transition-state theory with Eckart tunneling on ωB97M-V//ωB97X-D3(BJ) run on gas-phase abstraction Ru(chd)(CO)3 + O → Ru(cyclo[CH2CHCHCHCHCH])(CO)3 + OH, chd: 1,3-cyclohexadiene (remark: not checked against measurements; in ωB97M-V at 300 °C it's limited by collisions, so only an upper bound; a far lower saddle may exist; overstated, as the saddle lies below the reactants; the pair may be trapped as a complex; a second search found a slower path, over a saddle) finished: log10 of the high-pressure-limit rate constant (cm³ molecule⁻¹ s⁻¹) at 100 °C = -9.2, log10 of the high-pressure-limit rate constant (cm³ molecule⁻¹ s⁻¹) at 200 °C = -9.2, log10 of the high-pressure-limit rate constant (cm³ molecule⁻¹ s⁻¹) at 300 °C = -9.2, log10 of the high-pressure-limit rate constant (cm³ molecule⁻¹ s⁻¹) at 400 °C = -9.1
hybrid DFT (HSE06) run on 4H-SiC, Be(Si)–B(C), 4H polytype, charge 0, spin 1/2, on the hexagonal site of Si and the quasi-cubic site of C, about Cs symmetry (remark: this charge is never the stable one; probably depends on the cell's size) finished: total spin-up minus spin-down population of the B atoms = 0.14 electrons, total spin-up minus spin-down population of the Be atoms = 0.01 electrons, total spin-up minus spin-down population of the C atoms = 0.77 electrons, total spin-up minus spin-down population of the Si atoms = 0.08 electrons